Q: What does GGA-PBEsol give for Ga$_4$AlP$_2$Sb$_3$ (R3m, rhombohedral) (lattice fixed to that of Ga$_4$AlP$_2$As$_3$)?
A: The density of states within about 0.2 eV of the Fermi energy is 0.054 states/eV per atom.

Task: estimate the r²SCAN result for RbIrS$_2$ (R3m, rhombohedral).
Answer: average volume per atom 21.3 Å^3/atom

Q: What does r²SCAN give for CdGa$_2$O$_4$ (P$\bar{4}$2m, tetragonal)?
A: The electron effective mass m* is 0.27 m_e.

Task: estimate the HSE result for Li$_2$TlAsCl$_6$ (R$\bar{3}$, rhombohedral).
Answer: average volume per atom 27.1 Å^3/atom